{"compound": "Si(110), with one H on each top Si atom", "system": "surface Si atom (bonded to 4 Si, and to Ru of the adsorbate; 1.9 Å below the adsorbate-free surface's top heavy atom) beside reacted RuO4 (split into HO3Ru (with H from the slab, on Si) and O (on Si)), coverage 0.80 per nm²", "method": "HSE06 ΔSCF on r2SCAN+rVV10 geometries", "remark": "its lab check passed, but had no case like this; other products may be lower", "Si 2p3/2 binding energy (referenced to the vacuum level of the adsorbate-free surface, calibrated to one measured line) [eV]": 104.34, "Si 2p3/2 core-level shift with respect to the substrate line [eV]": 0.38}
{"compound": "SiO2(101) (α-cristobalite, OSiMe3: 2.4 nm⁻², OH: 2.4 nm⁻²)", "system": "surface Si atom (bonded to O and 2 C, and to O of the adsorbate; 1.4 Å below the adsorbate-free surface's top heavy atom) beside reacted HCHO (turned into C2H5O (with CH3 from the slab, on Si)), coverage 0.61 per nm²", "method": "HSE06 ΔSCF on r2SCAN+rVV10 geometries", "remark": "its lab check passed, but had no case like this; one of several forms of this termination; other products may be lower", "Si 2p3/2 binding energy (referenced to the vacuum level of the adsorbate-free surface, calibrated to one measured line) [eV]": 106.64, "Si 2p3/2 core-level shift with respect to the substrate line [eV]": -1.23}
{"compound": "Pd(111) (clean surface)", "system": "Si atom (in C6H14NSi; bonded to N, and to 3 Pd of the surface) of reacted SiH3(NiPr2) (split into C6H14NSi (on Pd) and 3 × H (on Pd)), coverage 0.95 per nm²", "method": "RPBE ΔSCF on r2SCAN+rVV10 geometries", "remark": "its lab check passed, but had no case like this; other products may be lower", "Si 2p3/2 core-level binding energy (CLBE, Fermi-level reference, aligned to one measured peak) [eV]": 99.71}
{"compound": "clean C54-TiSi2(001) slab", "system": "surface Si atom (bonded to 4 Ti and 2 Si, and to S of the adsorbate; level with the adsorbate-free surface's top heavy atom) beside intact adsorbed COS, coverage 0.64 per nm²", "method": "r2SCAN ΔSCF on r2SCAN+rVV10 geometries", "remark": "its lab check passed, but had no case like this; the thin slab distorts; the surface is metastable, as it has a lower form; partly dissociated, with a bond stretched by over 18%", "Si 2p3/2 core-level binding energy (CLBE, Fermi-level reference, aligned to one measured peak) [eV]": 99.80, "Si 2p3/2 core-level shift with respect to the substrate line [eV]": 0.83, "initial-state contribution to the Si 2p3/2 core-level shift relative to the substrate peak [eV]": 0.86, "final-state term of ΔEB(Si 2p3/2) relative to the substrate peak [eV]": -0.03}
{"compound": "bare β-Si3N4(0001)", "system": "surface Si atom (bonded to 3 N, and to O of the adsorbate; 0.3 Å below the adsorbate-free surface's top heavy atom; Si-N 1.69 to 1.78 Å, Si-adsorbate O 1.68 Å) beside intact adsorbed Mo(CO)6, coverage 0.67 per nm²", "method": "HSE06 ΔSCF on r2SCAN+rVV10 geometries", "remark": "its lab check passed, but had no case like this; the surface is metastable, as it has a lower form; at best metastable, as a reacted form is lower", "Si 2p3/2 binding energy (referenced to the vacuum level of the adsorbate-free surface, calibrated to one measured line) [eV]": 107.99, "Si 2p3/2 core-level shift with respect to the substrate line [eV]": 1.17}
{"compound": "bare (100) face of TiN", "system": "Si atom (in Br3Si; bonded to 3 Br, and to Ti of the surface) of reacted SiBr4 (split into Br3Si (on Ti) and Br (on Ti)), coverage 0.86 per nm²", "method": "PBEsol ΔSCF on r2SCAN+rVV10 geometries", "remark": "its lab check passed, but had no case like this; other products may be lower", "Si 2p3/2 core-level binding energy (CLBE, Fermi-level reference, aligned to one measured peak) [eV]": 101.60}
{"compound": "HfO2(-111) (monoclinic, hydroxylated, 2.3 terminal OH nm⁻² + 2.3 bridging OH nm⁻²)", "system": "Si atom (bonded to 2 H and 2 N, and to O of the surface) of intact adsorbed SiH2(NMe2)2, coverage 0.76 per nm²", "method": "r2SCAN ΔSCF on r2SCAN+rVV10 geometries", "remark": "its lab check passed, but had no case like this; a bond of the surface opens", "Si 2p3/2 binding energy (referenced to the vacuum level of the adsorbate-free surface, calibrated to one measured line) [eV]": 106.16}
{"compound": "4H-SiC(0001) slab with one H atom bonded to each top-layer Si atom", "system": "surface Si atom (bonded to 3 C, and to F of the adsorbate; level with the adsorbate-free surface's top heavy atom; one of 2 alike) beside reacted ClF3 (split into ClF (with no bond to the surface) and 2 × F (on Si)), coverage 1.02 per nm²", "method": "PBEsol ΔSCF on r2SCAN+rVV10 geometries", "remark": "other products may be lower", "Si 2p3/2 binding energy (referenced to the vacuum level of the adsorbate-free surface, calibrated to one measured line) [eV]": 106.15, "Si 2p3/2 core-level shift with respect to the substrate line [eV]": 0.57}
{"compound": "p(2×2) asymmetric-dimer phase of clean Si0.5Ge0.5(100)", "system": "surface Si atom (bonded to 2 Si and Ge, and to O of the adsorbate; 0.7 Å below the adsorbate-free surface's top heavy atom) beside intact adsorbed EtOH, coverage 0.82 per nm²", "method": "PBEsol ΔSCF on r2SCAN+rVV10 geometries", "remark": "one random arrangement of the alloy", "Si 2p3/2 binding energy (referenced to the vacuum level of the adsorbate-free surface, calibrated to one measured line) [eV]": 105.05, "Si 2p3/2 core-level shift with respect to the substrate line [eV]": 0.76}